formula & space group & case & theory & remark & result \\
\hline
low quartz (silica) & - & substitutional copper impurity at the silicon site (Cu_{Si}), charge -1, spin 1, about C2 symmetry, nucleus: Si with 4 O at 1.59 to 1.63 Å, 3.11 Å from the atom with the most spin, mean of 2 alike & DD-PBE0 on HSE06 geometries & the isotropic part lacks core polarization & ²⁹Si Fermi contact term -1.55 MHz; b(²⁹Si) (A∥ = a + 2b) -1.19 MHz \\
indium gallium zinc oxide & R3m & substitutional erbium impurity at the zinc site (Er_{Zn}), using elemental reference phases for the atomic chemical potentials & rev-vdW-DF2 with HSE06 band edges & the guest's 4f shell is frozen; not checked against measurements & defect formation energy at mid-gap -5.10 eV; energetically most favorable charge state, Fermi level halfway between VBM and CBM 1 e \\
C2 adsorbed on Ru(0001) precovered with 7.9 CO per nm² & - & 1.02 nm² cell & rev-vdW-DF2 & - & minimum bond length from adsorbed-species carbon to surface ruthenium 2.03 angstrom; C–C bond length in the adsorbate 1.36 angstrom \\
surface step MoF6* + Al* → MoF5* + AlF* on the (110) face of molybdenum & - & - & harmonic transition-state theory on r2SCAN+rVV10//rev-vdW-DF2 & the same calculation in rev-vdW-DF2 missed its lab check on barriers; the barrier may be too low, as DFT didn't follow the whole path & log10 of the reverse rate constant in s⁻¹ at 300 °C, per site at unit coverages -11.7 \\
reaction Ti(CH3CH(CH3)O)(NH3)* → Ti(CH3CH(CH3)OH)(NH2)* on N/Ti-terminated TiN(100) & - & - & rev-vdW-DF2 & this method missed its lab check; a reactant or product has no intact minimum & barrier height from the adsorbed reactant to the transition state 1.28 eV \\
pristine Cu(111) & - & tris(dimethylamino)silane adsorbed, lateral cell area 0.88 nm², under 10 Pa of gas & transition-state theory on r2SCAN+rVV10 & - & log10 of the equilibrium fractional coverage of the molecular (non-dissociated) precursor state at 250 °C, ignoring its reactions -4.4 \\
stepped Si(001)-(2×1) with rebonded SB steps, H-terminated except at the reaction site & - & reaction PH3(g) → PH2* + H* (dissociative adsorption) at the two atoms of the upper terrace's last dimer (bare Si and bare Si), in-plane supercell area 4.73 nm² & r2SCAN+rVV10 & this method missed its lab check on barriers & Ea from the adsorbed state 0.55 eV; ETS relative to separated reactants -0.38 eV; ΔE‡_rev 1.97 eV \\
free-standing (101) slab of tetragonal (P42/nmc) HfO2 with 5 cation layers & - & indices for (a, b, c) = (3.6, 3.6, 5.2) Å, 1 NH3(ads) per 45 Å² on each side & PBEsol on r2SCAN+rVV10 geometries & not checked against measurements; it may have no barrier to the lower form; only metastable & surface energy σ (mean of both faces, relative to the crystal and free NH3 at 0 K) 0.8 J m⁻²; excess energy over the bulk monoclinic (P21/c) polymorph and free NH3 molecules at 0 K 347.2 meV per cation; mean NH3 uptake energy per molecule, relative to the adsorbate-free film (negative if downhill) -1.340 eV \\